Computed values

## Cu1 K1 Pa1 Se4 in P21/m, No. 11
r²SCAN+rVV10 results
shortest Cu–Se bond length: 2.34 Å
shortest Pa–Se bond length: 2.71 Å
shortest K–Se bond length: 3.25 Å

## O13 P3 Sr5 in P63/m, No. 176
r2SCAN results
shortest P–O bond length: 1.54 Å
shortest Sr–O bond length: 2.48 Å

## Hf1 O7 Pb1 Si2 in C2, No. 5
r2SCAN results
shortest Si–O bond length: 1.62 Å
shortest Hf–O bond length: 2.04 Å
shortest Pb–O bond length: 2.39 Å

## Ba1 Br2 C1 Eu1 N2 in Cm, No. 8
r2SCAN results
shortest C–N bond length: 1.23 Å
shortest Eu–N bond length: 2.62 Å
shortest Ba–N bond length: 2.76 Å
shortest Eu–Br bond length: 3.16 Å

## Au4 Ba3 P2 in C2/m, No. 12
r²SCAN+rVV10 results
shortest Au–P bond length: 2.51 Å
shortest Ba–Au bond length: 3.35 Å
shortest Ba–P bond length: 3.36 Å

## Rb2PmBiS4 in P2/m
r²SCAN+rVV10 results
shortest Pm–S bond length: 2.84 Å
shortest Bi–S bond length: 2.85 Å
shortest Rb–S bond length: 3.30 Å

## B4 Ni3 O10 Zn1 in P1, No. 1
r²SCAN+U results
shortest B–O bond length: 1.34 Å
shortest Zn–O bond length: 1.95 Å
shortest Ni–O bond length: 2.00 Å

## Fe4 Pd5 Pt4 in I4/m, No. 87
r2SCAN results
shortest Fe–Pd bond length: 2.62 Å
shortest Fe–Pt bond length: 2.62 Å

## Cl1 H2 La1 Se2 in P21/m, No. 11
r2SCAN results
shortest H–Se bond length: 1.46 Å
shortest La–Cl bond length: 2.98 Å

## Ag4 Ca1 La1 Si4 in P4/mmm, No. 123
r2SCAN results
dNN(Si–Si): 2.30 Å
shortest Ag–Si bond length: 2.59 Å
shortest Ca–Si bond length: 3.24 Å
shortest La–Si bond length: 3.24 Å

## Br4 Cl3 Sc3 Se1 in P3m1, No. 156
r²SCAN+rVV10 results
shortest Sc–Cl bond length: 2.50 Å
shortest Sc–Se bond length: 2.60 Å
shortest Sc–Br bond length: 2.65 Å

## O3 Sb1 Yb1 in R-3, No. 148
r2SCAN results
shortest Sb–O bond length: 2.03 Å
shortest Yb–O bond length: 2.19 Å